We ran r²SCAN linear response, mean field on KVF3 (P63/mmc) (transition: Néel) and found that its molecular-field Néel point from a linear-response calculation is 544 K.

When CsZnFeTe3 (Pmm2) is calculated with r²SCAN linear response, mean field, the molecular-field Néel point from a linear-response calculation is 1073 K.

We ran r²SCAN linear response on Ir2MnAl (R-3m) (transition: Néel) and found that its molecular-field Néel point from a linear-response calculation is 535 K.

When SrMnCl5 (Pmmm) is calculated with r²SCAN linear response, mean field, the molecular-field Néel point from a linear-response calculation is 317 K.

We ran r²SCAN linear response, mean field on WF3 (Pm-3m) (transition: Néel) and found that its molecular-field Néel point from a linear-response calculation is 704 K.

When K2MnCl5 (P4/mmm) (transition: Néel) is calculated with r²SCAN linear response, mean field, the molecular-field Néel point from a linear-response calculation is 280 K.

We ran r²SCAN linear response on CsPdF3 (Pm-3m) (transition: Néel) and found that its molecular-field Néel point from a linear-response calculation is 990 K, its Curie-Weiss temperature from linear response is -945 K, its magnon bandwidth from linear-response theory is 335 meV and its spin-wave velocity (linear response) is 128.7 km/s.

We ran r²SCAN linear response, mean field on KMn4AsTe3 (Amm2) (transition: Néel) and found that its molecular-field Néel point from a linear-response calculation is 1067 K.